Computed values

When a substitutional titanium impurity at the aluminum site in zinc-blende AlAs (space group F-43m) ([defect] = 1×10²⁰ cm⁻³, q = +1, ignoring scattering from mobile carriers) is calculated with HSE06 (partly with r2SCAN force constants) + T-matrix and Boltzmann transport (remark: the same calculation in r2SCAN missed its lab check on dopants that give free carriers; the defect's scattering is probably a little low), the mean phonon-defect scattering rate (0.5 THz) is 0.030 ns⁻¹, the mean phonon-defect scattering rate (1 THz) is 0.53 ns⁻¹, the mean phonon-defect scattering rate (1.5 THz) is 3.3 ns⁻¹, the mean phonon-defect scattering rate (2 THz) is 15 ns⁻¹, the mean phonon-defect scattering rate (3 THz) is 59 ns⁻¹ and the mean phonon-defect scattering rate (4 THz) is 50 ns⁻¹.

We ran unimolecular rate theory on PBE0-D3(BJ) on gaseous Al(CH3CH(CH2)CH3)2(CH2CHCH2) (10 Pa diluted in 100 Pa N2) (remark: the same calculation in ωB97M-V missed its lab check on main-group rates) and found that its log10 of an upper bound on the total one-step unimolecular decomposition rate in s⁻¹ (100 °C) is -2.4, its log10 of an upper bound on the total one-step unimolecular decomposition rate in s⁻¹ (200 °C) is 0.9, its log10 of an upper bound on the total one-step unimolecular decomposition rate in s⁻¹ (300 °C) is 3.1, its log10 of an upper bound on the total one-step unimolecular decomposition rate in s⁻¹ (400 °C) is 4.7 and its temperature at which an upper bound on the total one-step unimolecular decomposition rate reaches 0.01 s⁻¹ is 110 °C.

When an AB-type thermal ALD process for TaSi2 on Si-terminated TaSi2(10-12) (A = TaCp(CO)4, B = SiH4) (doses: 10 Pa for 2 s then 100 Pa for 10 s, with 5 s purges) is calculated with a mean-field microkinetic model on r2SCAN+rVV10//rev-vdW-DF2 (worse than guessing on published processes) (remark: this model missed its lab check; the model has no sink for the precursor's carbon, so any that stays limits growth; saturation is unsure, as dense layers rebuild the surface; no growth of TaSi2, with solid SiC favoured; that may be false, as this functional puts deposition too far uphill; not yet steady), the net Si growth per cycle (100 °C) is 0.00 atoms/nm² and the net Ta growth per cycle (100 °C) is 0.00 atoms/nm².

When Pt3Bi2S2 (space group I2_13) (at the r2SCAN equilibrium geometry) is calculated with r2SCAN + Boltzmann transport with a constant relaxation time (remark: this method missed its lab check on Hall coefficients for a constant mean free path), the ordinary weak-field Hall coefficient at 295 K (negative if electron-like) is 11.2 ×10⁻¹⁰ m³/C.

We ran HSE06 on an oxygen divacancy in wurtzite BeO (space group P6_3mc) (ground-state structure at each charge state q) (remark: not checked against measurements) and found that its transition level above valence band (+1/0) is 4.11 eV, its pressure coefficient of the transition level's height above the valence band (+1/0) is -21 meV/GPa and its pressure coefficient of the transition level's depth below the conduction band (+1/0) is 71 meV/GPa.

We ran a mean-field microkinetic model on optB88-vdW//rev-vdW-DF2 (worse than guessing on published processes) on thermal ALD of Ru on Ru(0001) from Ru(CH2CHCH2)2(cod), then O2, then H2 (doses: 10 Pa for 2 s then 100 Pa for 10 s then 100 Pa for 10 s, with 5 s purges, cod: 1,5-cyclooctadiene) (remark: this model missed its lab check; the model has no sink for the precursor's carbon, so any that stays limits growth; no sign that the precursor is stable; the window has gaps) and found that its highest temperature of the ALD window (scanned from 50 to 400 °C) is 400 °C.

We ran optB88-vdW//rev-vdW-DF2 on the reaction Ni(dmap)2* + H* → Ni(dmap)* + Hdmap* on Ni-terminated δ-Ni2Si(100) (axes b < a < c) (Hdmap: 1-dimethylamino-2-propanol, dmap: 1-dimethylamino-2-propoxide) (remark: this method puts whole depositions too far uphill) and found that its reaction energy (each species adsorbed separately) is -1.38 eV.

When single Sc adatom on a free-standing pristine GaS monolayer (transition-state structure for through-plane migration across the sheet) is calculated with r2SCAN+rVV10 (remark: the highest hop lies on one face, not in the crossing), the deformation energy of the sheet is 1.09 eV.

When As on Si's site in 3C-SiC (space group F-43m) (charge +1, no free-carrier scattering, 1e20 defects/cm³) is calculated with HSE06 (partly with r2SCAN force constants) + T-matrix and Boltzmann transport (remark: the same calculation in r2SCAN missed its lab check on dopants that give free carriers; the defect's scattering is probably a little low; may not be converged in the phonon mesh), the lattice thermal conductivity at 300 K (with only the defect's force-constant change) is 523 W/(m K).

We ran rev-vdW-DF2 on an ordered monolayer of the phosphonic acid C4H11O3P (R-PO(OH)2 → RPO3H* + ½ H2, R = butyl) on bare (110)-oriented tantalum surface (coverage 4.35 molecules nm⁻², 1 per surface cell) (remark: this kind of calculation missed its lab check) and found that its monolayer thickness (from the uncoated surface's top atom to the molecules', not counting H) is 7.6 Å.

We ran HSE06 on m-phase ZrO2 (P21/c) with a silicon content of 18.8% of all cations (zero stress, one Zr26Si6O64 special quasirandom structure (SQS)) (remark: not checked against measurements; a more distorted form of the stress-free monoclinic phase is lower) and found that its calculated band gap (counting any defect levels) is 4.95 eV.

When SrGaGe (space group P6_3/mmc) (at the r2SCAN equilibrium geometry) is calculated with HSE06, the mean Fermi velocity is 5.59 ×10⁵ m/s.

When brittle cleavage parallel to the (110) crystallographic plane of FeAl (space group Pm-3m) (interlayer spacing 2.01 Å at the cut, mixed Fe/Al termination on both faces) is calculated with r2SCAN (remark: a lower, probably false magnetic state was set aside), the rigid separation energy (at a rigid opening of 0.15 Å) is 0.168 J/m², the rigid separation energy (at a rigid opening of 0.3 Å) is 0.573 J/m², the rigid separation energy (at a rigid opening of 0.45 Å) is 1.100 J/m², the rigid separation energy (at a rigid opening of 0.6 Å) is 1.671 J/m², the rigid separation energy (at a rigid opening of 0.8 Å) is 2.414 J/m² and the rigid separation energy (at a rigid opening of 1.05 Å) is 3.214 J/m².

We ran HSE06 (relaxed in HSE06) + transition-state theory with r2SCAN prefactors on interstitial H in amorphous InGaZnO4 (cooled at 3 K/ps) (168-atom sample no. 6) (remark: a learned potential made the glass; the activation energy is too high, to judge by measurements) and found that its log10 of the defect's diffusivity in cm²/s (charge +1, at 100 °C) is -21.6, its log10 of the defect's diffusivity in cm²/s (charge +1, at 200 °C) is -17.2, its log10 of the defect's diffusivity in cm²/s (charge +1, at 300 °C) is -14.3 and its log10 of the defect's diffusivity in cm²/s (charge +1, at 400 °C) is -12.2.

We ran rev-vdW-DF2//r2SCAN+rVV10 on the reaction O-H* + Ge2H6 → O-GeH2(GeH3)* + H2 on a-Si2N2O with NH2, OH and NH surface densities of 1.7, 3.4 and 3.4 nm⁻² (surface cell area 1.18 nm²) (remark: r2SCAN+rVV10 missed its lab check on barriers; its edge-sharing tetrahedra may be unusually reactive; one patch of a glass that a learned potential made; the slab has a lower form) and found that its activation barrier (from the adsorbed state) is 1.63 eV and its transition-state energy (relative to the separated reactants) is 1.22 eV.

When an O atom (bonded to 2 In, 1 Ga and 1 Zn; 3.57 Å from the defect) at an O vacancy (charge +2; the missing O was bonded to 2 In and 2 Zn; nearest metals Zn at 1.8 Å, In at 2.3 Å, Zn at 2.9 Å, In at 2.9 Å and Zn at 3.2 Å) in amorphous InGaZnO_x (In/Ga/Zn molar ratio 2/1/2) is calculated with HSE06 on r2SCAN geometries (remark: such values missed their lab check; a learned potential made the glass), the quadrupole coupling C_Q of ¹⁷O is -3.88 MHz.

When the gas-phase dissociative electron attachment e⁻ + SnMe3(OPh) → SnMe2(OPh) + CH3⁻ is calculated with r2SCAN-D4//ωB97X-D3(BJ) (remark: not checked against measurements), the thermochemical threshold energy at 0 K is 2.76 eV.

We ran r2SCAN on the Σ27 (115)[1-10] symmetric tilt grain boundary in CsCl-type RuAl (remark: not checked against measurements) and found that its work of separation is 3.65 J/m².

We ran ωB97M-V without VV10//ωB97X-D3(BJ) on gaseous Ti(C5Me5)(OMe) (name: methoxo(pentamethylcyclopentadienyl)titanium) (remark: not checked against measurements) and found that its mean static electronic polarizability is 25.7 Å³.

When Be on B's site in free-standing monolayer h-BN is calculated with rev-vdW-DF2 (remark: the conduction band edge is a weakly bound state; such values missed their lab check), the transition level below conduction band (0/-1) is 3.35 eV.

When thermal ALD of TiAl on Al-terminated γ-TiAl(110) from Ti(N(CH3)2)2Cl2, then AlH(CH3)2 (doses: 10 Pa for 2 s then 100 Pa for 10 s, with 5 s purges) is calculated with a mean-field microkinetic model on rev-vdW-DF2 (worse than guessing on published processes) (remark: this model missed its lab check; growth from the precursor alone may be false; the model has no sink for the precursor's carbon, so any that stays limits growth; some by-products' volatility is assumed; saturation is unsure, as dense layers rebuild the surface; the cycles deposit an excess of the co-reactant's metal, off the film's composition, with solid AlN favoured; the co-reactant alone keeps depositing its own metal), the net Al growth per cycle (400 °C) is 140 atoms/nm² and the net Ti growth per cycle (400 °C) is 0.46 atoms/nm².

We ran HSE06 on a pair made of a substitutional boron impurity at the silicon site and a substitutional germanium impurity at the silicon site in alpha-quartz SiO2 (charge +1, spin 1, about C1 symmetry, nucleus: Ge with 4 O at 1.71 to 1.79 Å, part of the defect, 3.55 Å from the atom with the most spin) (remark: HSE06, which gave the structure, may spread the hole too far) and found that its quadrupole coupling eQVzz/h of ⁷³Ge is -35.5 MHz, its field-gradient asymmetry η is 0.17, its net spin on the atom (in its Voronoi cell) is 0.000 electrons, its net s spin on the atom (in its PAW sphere) is -0.002 electrons, its net p spin on the atom (in its PAW sphere) is -0.002 electrons and its net d spin on the atom (in its PAW sphere) is 0.004 electrons.

We ran PBEsol (partly with r2SCAN force constants) + T-matrix and Boltzmann transport on O on Ge's site in diamond-cubic Ge (space group Fd-3m) (charge -2, O relaxed off the site, like an interstitial beside a vacancy, no free-carrier scattering, 1e20 defects/cm³) (remark: the same calculation in r2SCAN missed its lab check on dopants that give free carriers; rough, as its electronic state depends on the k-points; the host's gap nearly or wholly closes in this functional; rough, as it relaxed to another structure than r2SCAN's; that move may be an artifact of one k-point; rough, as its distortion may be an artifact of one k-point) and found that its mean phonon-defect scattering rate from the force-constant change alone (0.5 THz) is 0.79 ns⁻¹, its mean phonon-defect scattering rate from the force-constant change alone (1 THz) is 150 ns⁻¹, its mean phonon-defect scattering rate from the force-constant change alone (1.5 THz) is 78 ns⁻¹, its mean phonon-defect scattering rate from the force-constant change alone (2 THz) is 110 ns⁻¹, its mean phonon-defect scattering rate from the force-constant change alone (3 THz) is 90 ns⁻¹ and its mean phonon-defect scattering rate from the force-constant change alone (4 THz) is 130 ns⁻¹.

When AlH2(N(CH3)3) adsorbed on Ni(111) is calculated with optB88-vdW//rev-vdW-DF2 (remark: the same calculation in rev-vdW-DF2 missed its lab check), the formation energy (against Al(s), CH4(g), NH3(g) and H2(g)) is -0.15 eV.